DFT results

Q: What does r²SCAN give for an O atom (bonded to 2 Ga and 1 Zn; 3.53 Å from the defect) at interstitial H (charge -1; as a hydroxyl; nearest metals Ga at 2.3 Å, Zn at 2.6 Å, Ga at 2.7 Å, Ga at 3.0 Å and In at 3.6 Å) in low-density amorphous InGaZnO4 (5.24 g/cm³) (remark: not checked against measurements; a learned potential made the glass; metals trap two of the electrons, and in HSE06 such forms are almost never as stable as charge +1; without the cell's charged background, about 0.2 eV higher per unit of positive charge; with the core hole its sign may differ)?
A: The initial-state O 1s core-level binding energy shift relative to the O average in the defect-free film is -0.28 eV and the initial-state O 1s core-level binding energy shift relative to the same atom in the defect-free structure is 0.09 eV.